When a substitutional Al atom adjacent to a substitutional Pt atom (Al$_\text{Si}$–Pt$_\text{Si}$) in diamond cubic elemental silicon (net charge -1 e) is calculated with r2SCAN (remark: such values missed their lab check; the ground state's spin is unsure; one k-point can split like atoms by about 0.3 eV; the frozen core may make Si's shifts 10 to 20% too large), the initial-state ΔBE(Si 2p) vs. defect-free crystal (single atom at r = 3.9 Å from defect center) is -0.18 eV, the ΔE$_B$(Si 2p) relative to the perfect crystal (initial state, mean of 2 atoms 4.0 Å from the defect centre) is -0.39 eV, the average initial-state Si 2p core-level shift (CLS, binding-energy scale) from pristine bulk for 2 atoms in the shell 4.1 Å from the defect center, lower in value of the shell's 2 environments is -0.40 eV, the mean Si 2p BE shift vs. defect-free bulk in the initial-state approximation (2 atoms 4.1 Å from the defect centre, higher-valued of 2 groups at this distance) is -0.33 eV, the initial-state Si 2p ΔBE referenced to the defect-free host (1 atom, distance to defect center 4.6 Å, algebraic minimum over 2 nonequivalent sites at that distance) is -0.29 eV and the mean Si 2p BE shift vs. defect-free bulk in the initial-state approximation (2 atoms 4.6 Å from the defect centre, higher-valued of 2 groups at this distance) is -0.19 eV.